Q: What does PET-OMat-S (machine-learned potential) give for HfTi5C6 in P-3m1, #164?
A: The lowest Γ-point phonon frequency excluding acoustic modes (imaginary reported as negative) is 95.29 cm-1.

Task: estimate the DFT (r2SCAN) result for Lu2PdAg in P4/mmm (on the lattice of Sc2PdAg).
Answer: lowest Γ-point phonon frequency excluding acoustic modes (imaginary reported as negative) 82.31 cm-1

Task: estimate the PET-OMat-S (machine-learned potential) result for In6P3AsSb2 in P3m1, #156 (ε_[1-100] = -0.5%, uniaxial).
Answer: lowest Γ-point phonon frequency excluding acoustic modes (imaginary reported as negative) 23.69 cm-1

Q: What does DFT (r2SCAN) give for AlTaO4 in I41md?
A: The lowest Γ-point phonon frequency excluding acoustic modes (imaginary reported as negative) is 107.2 cm-1, the one-third of the trace of the high-frequency dielectric tensor is 4.304, the zero-frequency electronic refractive index (directional average) is 2.075 and the Δn (ne − no) is 0.027.